At the DFT-r2SCAN level, Ni2PdCu3 [R-3m] shows a magnetic moment on the palladium atom of 0.05 Bohr magnetons.